Simulation summary

## wurtzite AlN, nearest-neighbor $\mathrm{Ti_{Al}}$–$\mathrm{O_{N}}$ pair, charge -1, spin 3/2, about C1 symmetry, nucleus: N with 4 Al at 1.85 to 1.91 Å, 3.51 Å from the atom with the most spin
HSE06 results
¹⁴N HFC principal value A$_{ii}$ (lowest in magnitude): 13.3 MHz
intermediate-magnitude principal value of the ¹⁴N hyperfine tensor: 13.3 MHz
A(¹⁴N) principal value (largest in magnitude): 16.5 MHz
core spin-polarisation contribution to the ¹⁴N Fermi contact term: -0.74 MHz